DFT results

Task: estimate the HSE06 result for ye'elimite (Ca4Al6O16S) (I-43m, no. 217).
Answer: clamped-ion dielectric permittivity ε(∞) 2.48, n 1.57, refractive index anisotropy (Δn) 0.000, optical reflectivity at photon energies below Eg 0.050 and electronic polarizability αe 29.5 Å³ per formula unit
Experiment gives Ca4Al6O16S (ye'elimite, I4132) a refractive index of 1.568 (at 589 nm).

Q: What does r2SCAN give for cubic TaScPb2O6 (remark: has imaginary modes)?
A: The clamped-ion dielectric permittivity ε(∞) is 6.17, the n is 2.48, the refractive index anisotropy (Δn) is 0.000, the optical reflectivity at photon energies below Eg is 0.181, the electronic polarizability αe is 20.3 Å³ per formula unit and the max. polar LO freq. is 698 cm^-1.
Experiment gives TaScPb2O6 (perovskite) a refractive index of 2.489 (single crystal, at 590 nm, prism critical angle).

Task: estimate the HSE06 result for CoK3F6 (C2/m, no. 12).
Answer: clamped-ion dielectric permittivity ε(∞) 2.07, n 1.44, refractive index anisotropy (Δn) 0.008, optical reflectivity at photon energies below Eg 0.032 and electronic polarizability αe 10.2 Å³ per formula unit

Task: estimate the HSE06 result for ZnPbF6 (R-3, no. 148).
Answer: clamped-ion dielectric permittivity ε(∞) 2.46, n 1.57, refractive index anisotropy (Δn) 0.021, optical reflectivity at photon energies below Eg 0.049 and electronic polarizability αe 8.66 Å³ per formula unit

Task: estimate the r2SCAN result for OsCsO3N (Pnma, no. 62) (remark: has imaginary modes).
Answer: clamped-ion dielectric permittivity ε(∞) 2.77, phonon contribution to the static permittivity 2.62, n 1.67, refractive index anisotropy (Δn) 0.034, optical reflectivity at photon energies below Eg 0.062 and electronic polarizability αe 11.0 Å³ per formula unit

Q: What does HSE06 give for MnSe2O5 (Pbcn, no. 60)?
A: The clamped-ion dielectric permittivity ε(∞) is 3.49, the n is 1.87, the refractive index anisotropy (Δn) is 0.061, the optical reflectivity at photon energies below Eg is 0.092 and the electronic polarizability αe is 12.5 Å³ per formula unit.

Task: estimate the r²SCAN and r²SCAN+rVV10 result for Ag3VSeS3 (R3m).
Answer: clamped-ion dielectric permittivity ε(∞) 5.69, phonon contribution to the static permittivity 0.50, n 2.39, refractive index anisotropy (Δn) 0.059, optical reflectivity at photon energies below Eg 0.168 and electronic polarizability αe 30.7 Å³ per formula unit

Q: What does HSE06 give for Ca3SbP (Pmmn)?
A: The clamped-ion dielectric permittivity ε(∞) is 7.97, the n is 2.82, the refractive index anisotropy (Δn) is 0.091, the optical reflectivity at photon energies below Eg is 0.227 and the electronic polarizability αe is 23.8 Å³ per formula unit.

Task: estimate the r2SCAN result for GaAlAsP (R3m).
Answer: clamped-ion dielectric permittivity ε(∞) 8.96, phonon contribution to the static permittivity 2.10, n 2.99, refractive index anisotropy (Δn) 0.011, optical reflectivity at photon energies below Eg 0.249 and electronic polarizability αe 15.0 Å³ per formula unit

Q: What does HSE06 give for PtK2H6 (Fm-3m, no. 225)?
A: The clamped-ion dielectric permittivity ε(∞) is 2.65, the n is 1.63, the refractive index anisotropy (Δn) is 0.000, the optical reflectivity at photon energies below Eg is 0.057 and the electronic polarizability αe is 11.3 Å³ per formula unit.

Task: estimate the r²SCAN+U and HSE06 result for CrErO4 (I4_122, no. 98).
Answer: clamped-ion dielectric permittivity ε(∞) 4.11, phonon contribution to the static permittivity 9.67, n 2.03, refractive index anisotropy (Δn) 0.221, optical reflectivity at photon energies below Eg 0.115 and electronic polarizability αe 9.34 Å³ per formula unit

Q: What does r2SCAN give for Li2NaPO4 (Pnma, no. 62)?
A: The clamped-ion dielectric permittivity ε(∞) is 2.38, the phonon contribution to the static permittivity is 3.82, the n is 1.54, the refractive index anisotropy (Δn) is 0.007, the optical reflectivity at photon energies below Eg is 0.046 and the electronic polarizability αe is 6.30 Å³ per formula unit.
When Li2NaPO4 (Pnma) is measured, the refractive index is 1.533 (nalipoite, single crystal, at 589 nm, least principal value).